HSE06 predicts that a vacant Zn site in ordered Mg₀.₂₅Cd₀.₂₅Zn₀.₅Se (I4̄2m, No. 121) (remark: further charges may be stable) has a transition level (2+/0) above Ev of 0.43 eV, a transition level (2+/0) below Ec of 2.00 eV, a transition level (0/2−) above Ev of 0.99 eV and a transition level (0/2−) below Ec of 1.44 eV.
DD-RSH-CAM gives the Zr self-interstitial in Ruddlesden-Popper ZrBa₂O₄ (I4/mmm, No. 139) a transition level (4+/2+) above Ev of 4.80 eV and a transition level (4+/2+) below Ec of 1.13 eV.
HSE06 gives a H interstitial in Y₂TeSe₂ (Immm, No. 71) a transition level (+/−) above Ev of 1.45 eV and a transition level (+/−) below Ec of 0.69 eV.
DD-RSH-CAM predicts that a vacant Te site in Hg₂MgTe₃ (Cmc2₁, No. 36) (site 8b at 0.16 0.33 0.87) (remark: further charges may be stable) has a transition level (2+/0) above Ev of 0.77 eV and a transition level (2+/0) below Ec of 0.68 eV.